First-principles data

Q: What does RPBE//rev-vdW-DF2 give for adsorbed CH3CHNHCH3 on Co/Si-terminated CoSi2(110) (remark: the same calculation in rev-vdW-DF2 missed its lab check)?
A: The reaction energy to form it from the gases CH4, NH3 and H2 is 2.87 eV.

Task: estimate the r2SCAN-D4/SMD//B3LYP-D4 result for Ge–Ge bond scission in the Ge model cluster GeH(GeH3)F–GeH3 by F⁻(aq) (plus 3 explicit H2O, etchant conc. 1 M, proceeding associatively) (remark: this method missed its lab check; no saddle was found, so a constrained structure stands in for it; in ωB97M-V/SMD it lies below a neighboring minimum, so is no barrier from that side).
Answer: Gibbs free energy of the first transition state (Ge-F bond formation) relative to the separated reactants at 25 °C 32.2 kJ/mol

Task: estimate the harmonic transition-state theory on optB88-vdW//rev-vdW-DF2 result for decomposition of adsorbed CH3NC to adsorbed CH3N and adsorbed atomic carbon on the Mo(321) surface (remark: the same calculation in rev-vdW-DF2 missed its lab check on barriers).
Answer: log10 of the forward rate constant in s⁻¹ at 200 °C 4.9, log10 of the forward rate constant in s⁻¹ at 300 °C 6.3, log10 of the forward rate constant in s⁻¹ at 400 °C 7.3 and base-10 logarithm of the per-site reverse rate constant in s⁻¹ at 300 °C and unit coverages 0.2

Q: What does HSE06 ΔSCF on r2SCAN+rVV10 geometries give for a C atom (in CH3; bonded to 3 H, and to Al of the surface) of reacted SiMe3(OMe) (split into C3H9OSi (on Al and O) and CH3 (on Al)) on clean (0001) face of Al2O3 in the alpha phase (θ = 0.73 nm⁻²) (remark: not checked against measurements; other products may be lower)?
A: The core-level C 1s binding-energy shift (relative to C bonded to 3 H and Si in gaseous SiMe3(OMe)) is -1.74 eV.

Q: What does LAK on r2SCAN geometries give for a Ga atom (neighbours O at 1.83, 1.85, 1.86 and 1.87 Å; nearest metal Ga at 3.09 Å; 4.55 Å from the defect) at an O vacancy (charge +1; the missing O was bonded to 3 Ga; nearest metals Ga at 1.6 Å, Ga at 1.9 Å, Ga at 2.3 Å, Ga at 3.0 Å and Ga at 3.7 Å) in Ga2O3 in the amorphous state (remark: not checked against measurements; a learned potential made the glass; the isotropic part lacks core polarization; this form is never the stable one in HSE06)?
A: The isotropic component of the ⁶⁹Ga hyperfine coupling tensor is 45.2 MHz, the principal hyperfine parameter Aii(⁶⁹Ga), smallest by absolute value is 42.3 MHz, the intermediate-magnitude principal value of the ⁶⁹Ga hyperfine tensor is 42.6 MHz and the largest-magnitude ⁶⁹Ga A-tensor principal component is 50.6 MHz.

Task: estimate the ωB97M-V/SMD//B3LYP-D4 result for the splitting of the silicon model compound SiH(SiH3)2-SiH3 at the Si-Si bond by the OH⁻ anion in water (plus 3 explicit H2O, etchant conc. 1 M, proceeding associatively) (remark: this method missed its lab check; the change with temperature is unreliable).
Answer: activation free energy at 80 °C (largest rise from the reactants or any earlier minimum) 73.4 kJ/mol and log10 of the Eyring rate constant per bond (s⁻¹) at 80 °C and 1 M etchant 2.0

Q: What does RPBE//rev-vdW-DF2 give for decomposition of adsorbed CH2NH2 to adsorbed CH2 and adsorbed NH2 on N/Ti-terminated TiN(100) (remark: not checked against measurements)?
A: The energy of reaction with all species adsorbed separately is 0.76 eV.

Task: estimate the transition-state theory on HSE06-D3(BJ)//r2SCAN+rVV10 result for the reaction O-[C3H9Si]* + HfCl4 → O-HfCl3* + [C3H9Si]Cl at a full inhibitor layer of (dimethylamino)trimethylsilane (bound by SiMe3(NMe2) + H* → SiC3H9* + C2H7N; 2.5 per nm²), less one molecule per cell, on amorphous HfO2 with 6.7 OH/nm² (1.19 nm² supercell, gas pressure 10 Pa) (remark: not checked against measurements; one patch of a glass that a learned potential made; with estimated vibrations).
Answer: log₁₀ of the net reaction rate per surface site (s⁻¹) at 150 °C, side reactions ignored -16.4, log₁₀ of the net reaction rate per surface site (s⁻¹) at 250 °C, side reactions ignored -10.8 and log₁₀ of the net reaction rate per surface site (s⁻¹) at 350 °C, side reactions ignored -6.9

Task: estimate the HISS result for an N dangling bond (backed by two Si) with added H near the interface of SiO2 on Si3N4 (4.4 angstroms inside the Si3N4 (amorphous) from interface 1) (remark: one site in one model; a lower structure may be missing; not checked against measurements).
Answer: DFT reaction energy of passivation against H2 molecules, EF at mid-gap in amorphous Si3N4 (negative values exothermic) -1.91 eV

Task: estimate the r2SCAN+rVV10 result for vacancy-compensated Gd-doped Pca2₁ Hf0.5Zr0.5O2, Gd on 6.25% of cation sites and vacancies on 1.56% of O sites (epitaxially strained to the (111) plane of the polar phase at +3% biaxial strain, in its own lowest-energy orientation, single Hf15Zr15Gd2O63 SQS).
Answer: Bader charge of Gd (average) 2.21 e, Bader charge of Hf (average) 2.73 e, Bader charge of Zr (average) 2.69 e and Bader charge of O (average) -1.36 e

Task: estimate the transition-state theory on optB88-vdW//r2SCAN+rVV10 result for the reaction MoO2Cl2 → MoO2Cl* + Cl* at a full inhibitor layer of butanal (bound by butanal → C4H7O* + ½ H2; 3.8 per nm²) on Ru (0001), bare (1.57 nm² supercell, gas pressure 10 Pa) (remark: not checked against measurements; from a constrained structure, not a true saddle; the product can fall back, so it assumes a further step that takes 1 s; the top lies beyond the product, and no barrier on the way was located; with estimated vibrations).
Answer: log₁₀ of the net reaction rate per surface site (s⁻¹) at 250 °C, side reactions ignored -0.6

Task: estimate the DFT-r2SCAN result for gallium arsenide (GaAs) (F-43m) (tensile loading in the [210] direction, uniaxial stress state).
Answer: length of the most stretched Ga–As bond at 27.5% tensile strain 2.759 Å and length of the most stretched Ga–As bond at 30% tensile strain 2.781 Å

Task: estimate the DFT-HSE06 result for the F-H pair (F_i–H_i) in alpha-quartz silica (charge +1, spin 1/2, about C1 symmetry, nucleus: O with 2 Si at 1.62 Å, 2.86 Å from the atom with the most spin) (remark: HSE06, which gave the structure, may spread the hole too far).
Answer: a_iso(¹⁷O) -4.00 MHz, axial component of the ¹⁷O hyperfine tensor, (A∥ − A_iso)/2 -2.62 MHz, ¹⁷O quadrupolar coupling constant CQ -5.39 MHz, asymmetry of the EFG tensor 0.31, Voronoi spin population of the atom 0.013 electrons and integrated s spin density inside the atomic PAW sphere 0.001 electrons

Task: estimate the r2SCAN+rVV10 result for a shorted capacitor of polar (Pca21) Hf0.5Zr0.5O2 (001) between Co-ended CoSi2(001) electrodes (8 cation planes thick, ordered alloy, fluorite-type CoSi2 strained to fit the film, abrupt single-domain model, polarization counted from cubic fluorite, at the interface that the polarization points toward) (remark: not checked against measurements; the electrode is strained by up to 5.1%; the film reconstructed here).
Answer: interfacial separation (outermost film cations to first electrode plane) 1.76 Å, electrode rumpling (first atomic layer) 0.00 Å, Q_Bader/A of the electrode's nearer half -2.13 e/nm², average net Bader charge of the outermost O in the film -1.27 e and height of the film's outermost O atom relative to its last cation plane 0.01 Å

Task: estimate the rev-vdW-DF2//r2SCAN+rVV10 result for the etch step (*Si)SiF3 + *Ge-F → *Si + *Ge + SiF4(g) (SiF4 leaving, with a neighbour's F; once the site has reacted with 2 F2; Ge in place of one of the site's Si neighbours) on Si(100) 2×1 with both atoms of every dimer bearing one F (surface area of 1.18 nm² per cell) (remark: r2SCAN+rVV10 missed its lab check on desorption).
Answer: net reaction energy after product desorption -0.20 eV and E_des(product) 0.31 eV

Task: estimate the HSE06 on r2SCAN geometries result for a Ga atom (bonded to 5 O; to 4 O without the defect; 2.45 Å from the defect) at interstitial H (charge -1; as a hydroxyl; nearest metals Ga at 2.4 Å, Ga at 2.5 Å, Ga at 2.5 Å, Ga at 2.8 Å and In at 2.9 Å) in a-InGaO (In:Ga = 1:1) (remark: such values missed their lab check; a learned potential made the glass; it may ionize in a larger cell; metals trap two of the electrons, and in HSE06 such forms are almost never as stable as charge +1; includes a lasting rearrangement of the glass).
Answer: C_Q (e²qQ/h) of ⁷¹Ga -20.2 MHz

Task: estimate the DFT-r2SCAN result for an O atom (bonded to 1 Ga and 3 Zn at 1.89 to 2.14 Å) in a-InGaZnO4 obtained at a quenching rate of 270 K ps⁻¹ (defect-free quenched configuration #5) (remark: such values missed their lab check; a learned potential made the glass).
Answer: oxygen-17 quadrupolar coupling C_Q -3.27 MHz and asymmetry ηQ of the quadrupole coupling tensor 0.40

Task: estimate the harmonic transition-state theory on rev-vdW-DF2 result for the splitting of surface-bound Mo(NH3)Cl3 into surface-bound Mo(NH3)Cl2 and one chlorine adatom on the (001) face of beta-Mo2N terminated by molybdenum and nitrogen (remark: this method missed its lab check on barriers).
Answer: log10 of the forward rate constant in s⁻¹ at 200 °C 12.3, log10 of the forward rate constant in s⁻¹ at 300 °C 12.3, log10 of the forward rate constant in s⁻¹ at 400 °C 12.4 and base-10 logarithm of the per-site reverse rate constant in s⁻¹ at 300 °C and unit coverages 10.0

Task: estimate the PBE0-D3(BJ)//ωB97X-D3(BJ) result for the gas-phase dissociative ionization e⁻ + SnMeBr → SnBr⁺ + CH3 + 2 e⁻ (remark: not checked against measurements).
Answer: thermochemical threshold Eth(0 K) 9.40 eV

Q: What does rev-vdW-DF2 give for HCHO adsorbed on C54-TiSi2(111) with Si termination (remark: this method missed its lab check)?
A: The binding energy to the surface (negative if bound) is -1.54 eV and the reaction energy to form it from the gases CH4, H2O and H2 is 0.79 eV.

Q: What does RPBE ΔSCF on r2SCAN+rVV10 geometries give for an N atom (bonded to 2 C and Nb; one of 3 alike) of gaseous (tert-butylimido)tris(diethylamido)niobium (Nb(NtBu)(NEt2)3) (single molecule in vacuum) (remark: its lab check passed, but lacked some of these elements)?
A: The N 1s XPS binding energy on the vacuum scale with single-line experimental calibration is 402.52 eV and the N 1s core-level shift with respect to N bound to 3 H atoms in gaseous NH3 is -3.00 eV.

Q: What does ωB97M-V/SMD//B3LYP-D4 give for the third intermediate in the aqueous cleavage of the Si-N bond of Si(NH2)2-NH in the ring Si(NH2)2NH(SiH2NH)2 (a cluster model of silicon nitride) by HF2⁻ (3 further explicit waters, etchant at 1 mol/L, associative path; at this point: adduct)?
A: The Wiberg bond order (WBO) of the silicon–nitrogen bond to the leaving group is 0.39, the intrinsic atomic orbital partial charge on the central silicon atom is 1.76 e, the intrinsic atomic orbital (IAO) charge of the departing nitrogen is -0.97 e and the bond order (Wiberg) of the new Si–F linkage is 0.48.

Task: estimate the r2SCAN-D4//ωB97X-D3(BJ) result for the EI fragmentation pathway AgS + e⁻ → Ag⁺ + S + 2e⁻ (gas phase) (remark: not checked against measurements).
Answer: thermochemical threshold Eth(0 K) 10.23 eV

Q: What does DFT-r2SCAN give for Ag on Ni's site in NiSi2 (Fm-3m) (remark: not checked against measurements)?
A: The defect relaxation volume is 15.5 Å^3, the rate of change of formation energy with (001) in-plane biaxial tensile strain is -96 meV/% and the slope of defect formation energy vs. axial tensile strain, uniaxial stress in the [100] direction is -28 meV/%.

Q: What does PBE0-D3(BJ)/SMD//B3LYP-D4 give for the Zr(OH)3-NHZr(OH)3 + H2O reaction (aq, Zr–N cleavage, cluster model of oxidized Zr nitride surface) (extra explicit H2O: 3, medium: pure water, reaction: hydrolysis) (remark: this method missed its lab check; no saddle was found, so a constrained structure stands in for it; includes the metal's uptake of water; the metal may hold too few waters; forms with a further bridge, which can be much lower, were left out)?
A: The activation free energy ΔG‡ for breaking the Zr-N bond at 25 °C (referenced to infinitely separated reactants) is -75.4 kJ/mol.

Q: What does DFT-r2SCAN give for interstitial K in organosilicate glass (SiCOH) with a CH3/Si ratio of 2/3 (q = +1, EF = Eg/2 above the VBM, average of the lowest-energy sites of all cells) (remark: not checked against measurements; the glass is a bond-switching model)?
A: The insertion energy relative to bulk K is -1.98 eV and the solution energy relative to a free K atom is -2.83 eV.

Q: What does DFT-r2SCAN give for H in an interstitial position in zinc blende cadmium sulfide (F-43m)?
A: The r_min(H–S), charge state q = +1 is 1.35 Å.

Task: estimate the DFT-r2SCAN result for Ni2B (I4/mcm) (remark: not checked against measurements).
Answer: ballistic conductance per unit area across the (001) plane 1.10 ×10¹⁵ S/m², ballistic conductance per unit area across the (100) plane 0.819 ×10¹⁵ S/m², ballistic conductance per unit area across the (110) plane 0.882 ×10¹⁵ S/m², ballistic conductance per unit area across the (101) plane 1.04 ×10¹⁵ S/m², ballistic conductance per unit area across the (111) plane 1.02 ×10¹⁵ S/m² and average Sharvin conductance per unit area over all plane orientations 0.970 ×10¹⁵ S/m²

Task: estimate the transition-state theory on ωB97M(2)//PBE0-D3(BJ) result for the gas-phase reaction AlH3 + H2O → AlH2(OH) + H2 (remark: not checked against measurements; the reactants first form a complex; the barrier from the reactants' complex may be much higher).
Answer: common logarithm of the pseudo-unimolecular rate constant in s⁻¹ at 200 °C with the co-reactant at 100 Pa 5.3, common logarithm of the pseudo-unimolecular rate constant in s⁻¹ at 300 °C with the co-reactant at 100 Pa 5.0 and common logarithm of the pseudo-unimolecular rate constant in s⁻¹ at 400 °C with the co-reactant at 100 Pa 4.8

Task: estimate the scalar-relativistic r2SCAN result for the Mn + Sb system (two neutral atoms in free space) (lowest electronic state found, classical scattering, repulsive part of the potential, vs. center-of-mass energy) (remark: not checked against measurements).
Answer: momentum-transport cross section for collisions at 100 eV 4.55 Å², momentum-transport cross section for collisions at 300 eV 2.81 Å², momentum-transport cross section for collisions at 1000 eV 1.47 Å² and momentum-transport cross section for collisions at 3000 eV 0.776 Å²

Q: What does B3LYP-D4/C-PCM give for the aqueous Si(OH)2F-OSiH3 + OH⁻ reaction (Si–O cleavage, SiO2 cluster model) (no further explicit waters, etchant at 1 mol/L, associative path) (remark: this method missed its lab check; with so few waters the separated reactants lie too high, so the etchant seems too reactive)?
A: The rise in G at 25 °C evaluated between the same two points as the ωB97M-V barrier is 66.5 kJ/mol.

Task: estimate the harmonic transition-state theory on optB88-vdW//rev-vdW-DF2 result for the reaction Cu(hfac)2* → Cu(hfac)* + hfac* on Al-terminated θ-CuAl2(001) precovered with 1.1 hfac per nm² (1.83 nm² cell, hfac: hexafluoroacetylacetonate) (remark: the same calculation in rev-vdW-DF2 missed its lab check on clean surfaces' barriers; the layer rearranges into a higher form than its reference, and a lower one may exist; only an estimate, as no saddle converged; may be too fast, as any rise to the separated fragments isn't counted).
Answer: log10 of the probability of reaction per impinging gas molecule at 300 °C, provided the layer does not block it 0.0